Computed values

DFT (PBE) gives a two-dimensional structure of ordered In0.5Al0.125Ga0.375Se0.5Te0.5 (remark: doubtful: the cell and its end members may not have kept one structure) a mixing energy relative to isostructural InGaSeTe and InAlSeTe sheets of -2.678 meV atom⁻¹.